Ni7Y3Ge4 (space group Immm); DFT (r2SCAN); mean surface energy of the equilibrium shape: 1.437 J/m²; share of the equilibrium shape on its main form of face: 22 %; flatness of the equilibrium shape: 1.06; elongation of the equilibrium shape: 1.16; sphericity of the equilibrium shape: 0.94; formation energy of a 5 nm particle: -0.383 eV per atom